crystal	space group	system	experiment	functional	remark	result
MnP-type platinum silicide	-	(001) surface, d_slab = 5.9 Å	-	DFT-LDA	doubtful: it includes the strain energy of another functional's geometry	surface energy σ 1.9 J m⁻²
MoSi2-type Ti2Zn	I4/mmm	(110) surface, 8.5 Å film	-	DFT (PBE)	-	density of states N(E) averaged over approximately EF ± 0.2 eV 1.658 states/eV per atom
trigonal HfSSe	P3m1	freestanding sheet, 2L	-	HSE06 hybrid DFT	doubtful	E_vac − E_VBM 6.2 eV
trigonal Cd₂Sb₂Te₅	P3̄m1	neutral Sb vacancy defect (Vac_Sb), 36-atom simulation cell	-	PBE+D3(BJ)	-	average outward breathing displacement of the defect's nearest neighbours -0.087 Å; maximum host-atom displacement 0.327 Å
monoclinic ordered Ge₁.₅Si₀.₅HfN₄	C2	-	-	LAK	doubtful	directionally averaged hole effective mass (harmonic mean) 2.019 mₑ
ScInAl2N4	R-3m	-	-	LAK	-	calculated width of the largest electronic gap close to EF 2.149 eV; calculated E_gap (HOMO-LUMO) 2.149 eV
ZrTaMoWSi8	P2	-	-	DFT (PBE)	-	calculated electronic band gap 0.0 eV
LiBC5	Amm2	(010) surface, 11.5 Å film	-	r2SCAN meta-GGA	-	CBM depth below vacuum 5.0 eV
trigonal ordered GaAs₀.₅Sb₀.₅	P3m1	(112̄0) surface, d_slab = 10.6 Å	bulk GaAs0.5Sb0.5 (alloy, F-43m): band gap = 0.81 eV	HSE06 hybrid DFT	-	calculated minimum direct band gap 1.313 eV
CuPt-ordered In₀.₅Al₀.₅P	R3m	(112̄0) surface, d_slab = 4.0 Å	-	DFT-LDA	doubtful: it includes the strain energy of another functional's geometry	surface energy σ 0.7 J m⁻²
CuPt-type In₀.₅Ga₀.₅As	-	S on the As site (S_As) (next to 1 Ga and 3 In), sublattice concentration 1/14	-	DFT (PBEsol)	doubtful	substitutional energy -0.6 eV
wurtzite HgS	P63mc	(11-20) surface, 6.2 Å film	bulk HgS (red HgS, P3121): band gap = 2.1 eV	HSE06 hybrid DFT	doubtful: the cells may differ in a second way, such as a distortion that only some of them made, so their differences needn't come from the stated change	calculated minimum direct band gap 3.333 eV
monoclinic MnMgK₂F₆	C2/m	(110) surface, d_slab = 12.4 Å	-	DFT (PBE)	-	average nearest-neighbor distance 2.132 Å; separation of the film's two opposite outermost atomic planes 12.15 Å; shortest interatomic distance 1.916 Å
monoclinic ordered Ta₀.₅Nb₀.₅VO₅	Pm	-	-	HSEsol	-	calculated electronic band gap 2.2 eV
tetragonal In₃P₂As	I4/mmm	-	-	DFT (PBEsol)	-	density of states N(E) averaged over approximately EF ± 0.4 eV 0.481 states/eV per atom
monoclinic ordered AlP₀.₇₅As₀.₂₅	Cm	(010) surface, d_slab = 7.8 Å	-	PBE+D3(BJ)	-	E_vac − E_VBM 5.7 eV
monoclinic Al₂Ga₄P₅N	C2	-	-	r2SCAN meta-GGA	-	D_calc 3.772 g/cm^3; average nearest-neighbor distance 2.196 Å; lattice constant a 5.301 Å; b-axis length 15.73 Å; lattice constant c 5.297 Å; lattice angle β of the conventional cell 90.08 degrees
orthorhombic Sn₈PtPd	C222	(100) surface, d_slab = 12.9 Å	-	DFT (PBE)	-	electron work function 4.2 eV
orthorhombic ordered Hf₀.₅Ti₀.₅S₂	Cmmm	(010) surface, d_slab = 12.6 Å	-	r2SCAN meta-GGA	doubtful: the gap is so narrow that the bands may be crossed or inverted	calculated minimum direct band gap 0.093 eV
rock-salt lead(II) telluride	-	neutral Pb vacancy defect (Vac_Pb), 32-atom simulation cell	undoped PbTe (Fm-3m): band gap = 0.32 eV (298 K)	TPSS	-	calculated width of the largest electronic gap close to EF 0.854 eV; calculated E_gap (HOMO-LUMO) 0.000 eV
orthorhombic CdSr₅O₆	Pmmm	-	-	SevenNet-l3i5 (machine-learned potential)	-	ΔEf -2.4 eV atom⁻¹
CdZnS2	R3m	(11-20) surface, 7.9 Å film	-	r2SCAN meta-GGA	-	CBM depth below vacuum 3.9 eV
monoclinic ordered W₀.₅Mo₀.₅Te₀.₇₅S₀.₂₅Se	Pm	-	-	PET-OMAD-S+D3(BJ) (machine-learned potential)	-	Voigt–Reuss–Hill shear modulus 40.45 GPa; VRH-averaged elastic modulus E 102.2 GPa; Γ-point frequency of the computational cell's topmost phonon branch 395.5 1/cm; enthalpy of mixing ΔH_mix from the Pm end members WMoS₂Se₂ and WMoTe₂Se₂ 4.954 meV atom⁻¹; νH 0.263
BiSb3Se6	-	sheet	-	HSE06@PBE	-	CBM depth below vacuum 4.7 eV